Calculated properties

| Compound | Space group | Case | Theory | Bulk elastic modulus [GPa] |
|---|---|---|---|---|
| ScGaBr6 | Fm-3m | - | SevenNet-l3i5 (machine-learned potential) | 29 |
| ZrCuAl | Imma | - | MACE-MPA-0 (machine-learned potential) | 131 |
| W5Al | C2/m | - | GGA-PBEsol | 273 |
| NiPt₂Al₄ | C2/m | - | SevenNet-0 (machine-learned potential) | 121 |
| ScNi₂Cd | Fm3̄m | lattice fixed to that of ScPd₂Cd | GGA-PBEsol | 63 |
| Fe2WCSn | P4/mmm | - | PET-OMat-S (machine-learned potential) | 162 |
| HfTiS₄ | I4̄ | - | GGA-PBEsol | 12 |
| Cd₂CuC₁₀N₄O₈H₁₄Cl₄ | P1̄ | - | HSE | 14 |
| RuAgCo₂Al₄ | I4/mmm | - | HSE12s | 182 |
| LaWO₄ | Cmmm | - | GGA-PBEsol | 173 |
| Zn₃CuO | Pm3̄m | - | BEEF-vdW | 81 |
| Pt4BSi | C2/m | - | MACE-MPA-0 (machine-learned potential) | 189 |
| iridium monosilicide (IrSi) | P6₃/mmc | - | r²SCAN | 233 |
| MnFe4Pt3Pd4 | Pmmm | on the lattice of MnFe4Pt3Ni4 | r²SCAN | 321 |
| Ca₂Al₂Se₅ | P3̄m1 | - | rev-vdW-DF2 | 36 |
| MoV2N | P4/nmm | - | r²SCAN | 264 |
| HfZr2In | P4/mmm | - | PET-OMat-S (machine-learned potential) | 93 |
| Mn₃Al₂Si | Cmmm | - | GGA-PBEsol | 164 |
| Sc2TaFe | Imm2 | - | PET-OMat-S (machine-learned potential) | 97 |
| TiWMoCo | Imm2 | lattice fixed to that of TiNbMoCo | r²SCAN | 201 |
| ZnSiBiSb | I2₁2₁2₁ | - | r²SCAN | 52 |
| SrSnS₃ | Pm3̄m | 12 GPa | SevenNet-0 (machine-learned potential) | 117 |
| titanium monoselenide (TiSe) | P6̄m2 | lattice fixed to that of ZrSe | PET-OMat-S (machine-learned potential) | 55 |
| HgAt₂ | I4̄2d | - | HSE | 5 |